Simulation summary

YWN3 (R3c), neutral tungsten antisite on the yttrium site, 40-atom simulation cell, with respect to the elemental phases | HSE (remark: doubtful: it includes the strain energy of another functional's geometry) | formation energy E_f 6.7 eV
HSbS2 (P-1), neutral S vacancy (next to 1 H), 32-atom cell, from the pure elements | DFT-LDA (remark: doubtful: it includes the strain energy of another functional's geometry) | formation energy E_f 1.5 eV
Hf2NbC3 (P-3m1), neutral niobium antisite on the hafnium site, 24-atom simulation cell, with respect to the elemental phases | r²SCAN | formation energy E_f 0.9 eV
LaRu2In2B (P4/mmm), neutral lanthanum monovacancy, 24-atom simulation cell, with respect to the elemental phases | r²SCAN | formation energy E_f 3.2 eV
RbCaCl3 (R3c), neutral rubidium self-interstitial, 30-atom simulation cell, with respect to the elemental phases | HSE (remark: doubtful: it includes the strain energy of another functional's geometry) | formation energy E_f 2.5 eV
CaPtN (P42/mmc), neutral N vacancy, 24-atom cell, from the pure elements | DFT-LDA (remark: doubtful: it includes the strain energy of another functional's geometry) | formation energy E_f 2.7 eV
TiVSi4 (C2/m), neutral silicon monovacancy (next to 4 Si, 1 Ti and 3 V), 36-atom simulation cell, with respect to the elemental phases | HSE (remark: doubtful: it includes the strain energy of another functional's geometry) | formation energy E_f 0.1 eV
Mg2STe (I-42d), neutral sulfur self-interstitial, 32-atom simulation cell, with respect to the elemental phases | HSE | formation energy E_f 0.9 eV
Mg3Pd12Ga (P4/mmm), neutral palladium monovacancy (site 4 of 5), 32-atom simulation cell, with respect to the elemental phases | r2SCAN+rVV10 | formation energy E_f 1.3 eV
InGa5AsSb5 (P2), neutral gallium monovacancy (site 2 of 3), 24-atom simulation cell, with respect to the elemental phases | MACE-MPA-0 (machine-learned potential) | formation energy E_f 1.4 eV
TeSe2 (C2), neutral Se vacancy, 24-atom cell, Te-rich | rVV10 | formation energy E_f 1.1 eV
Ta5WAl2C4 (P-3m1), neutral tungsten antisite on the tantalum site (site 3 of 3), 48-atom simulation cell, with respect to the elemental phases | MACE-MPA-0 (machine-learned potential) | formation energy E_f 1.5 eV